When the Ir(cod)Cp/purge/N₂H₄/purge cycle for thermal ALD of Ir on Ir(111) (doses: 10 Pa for 2 s then 100 Pa for 10 s, with 5 s purges, cod: 1,5-cyclooctadiene) is calculated with a mean-field microkinetic model on optB88-vdW//rev-vdW-DF2 (worse than guessing on published processes) (remark: this model missed its lab check; the model has no sink for the precursor's carbon, so any that stays limits growth; no growth of Ir, with solid C favoured; that may be false, as this functional puts deposition too far uphill; the cycles swing, perhaps falsely, and their mean is taken), the net growth per cycle (GPC) of Ir at 400 °C is 0.099 atoms/nm².